formula, space group, functional, result
rhombohedral BiCl3, R-3c, "an optimally tuned hybrid (PBE-based, with a spin-orbit correction)", computed Eg^dir − Eg (optimally tuned hybrid) 0.00 eV
cubic Mg2AuGa, Fm-3m, "r²SCAN, for the best-conducting or the mean polarisation", lowest plasmon energy (best-conducting or mean polarization) 12.34 eV
monoclinic Bi2GaSe4Cl, C2/m, DFT (r2SCAN), cell volume per atom 26.6 Å^3/atom
cubic ReTc3, Pm-3m, "a calculation of the electrons' pair interaction (RPA screening on LDA's bands, with Morel-Anderson retardation)", Coulomb pseudopotential μ* for a phonon energy of 25 meV 0.12